crystal; space group; method; result
Cs2BiF6; Fm-3m, #225; r2SCAN; bulk modulus 13 GPa
BaSrThO4; Cmc21, #36; HSE06; calculated energy band gap 4.31 eV